Simulation summary

Pb2BiNbO6 in P4/mmm
functional: r2SCAN
mass per unit volume: 8.860 g cm⁻³
mean nearest-neighbour (NN) spacing: 2.235 angstrom
a: 4.243 angstrom
lattice parameter c: 8.455 angstrom
mean Bi-site bond distance (CN = 6): 2.184 angstrom

KLi2Bi in R-3m
functional: PBEsol
mass per unit volume: 3.804 g cm⁻³
mean nearest-neighbour (NN) spacing: 2.938 angstrom
a: 4.821 angstrom
lattice parameter c: 17.05 angstrom
mean Bi-site bond distance (CN = 6): 2.820 angstrom